First-principles data

compound, system, functional, remark, result
CuAu-ordered GaAlAs2, "Si interstitial defect (Si_i), ordered alloy", r2SCAN meta-GGA, -, "distance from the Si atom to its nearest neighbour, Ga (charge +2) 2.64 Å; distance from the Si atom to its nearest neighbour, As (charge 0) 2.39 Å"
zinc-blende gallium phosphide, Si-for-P substitution (SiP), DD-RSH-CAM, this charge state isn't settled, "distance from the Si atom to its nearest neighbour, Ga (charge +1) 2.35 Å; displacement of the Si atom from the lattice site (charge +1) 0.05 Å"